Task: estimate the r²SCAN with semicore states result for a Ga atom (bonded to 4 O at 1.82 to 1.91 Å) in amorphous In-Ga-Zn oxide (In:Ga:Zn = 1:1:2) (defect-free, quenched sample 5) (remark: such values missed their lab check; a learned potential made the glass).
Answer: quadrupole coupling C_Q of ⁷¹Ga 18.4 MHz